{"compound": "wurtzite AlN", "space_group": "P63mc", "system": "Be on Al's site next to Sc on Al's site, charge 0, spin 1/2, about C1 symmetry, nucleus: Al with 4 N at 1.87 to 1.90 Å, 1.88 Å from the atom with the most spin, the higher in isotropic coupling's size of 2 such", "method": "r2SCAN on HSE06 geometries", "quadrupole coupling constant CQ(²⁷Al) [MHz]": 4.79, "spin density integrated over the atom's Voronoi cell [electrons]": -0.003}
{"compound": "α-Al₂O₃", "space_group": "R-3c", "system": "Cl–Si defect pair (Cl_O–Si_Al), charge +1, spin 1/2, about C1 symmetry, nucleus: Al with 5 O at 1.78 to 2.01 Å and 1 Cl at 2.12 Å, 4.1 Å from the atom with the most spin", "method": "r2SCAN on HSE06 geometries", "remark": "this charge is never the stable one", "quadrupole coupling constant CQ(²⁷Al) [MHz]": -5.33, "spin density integrated over the atom's Voronoi cell [electrons]": 0.010}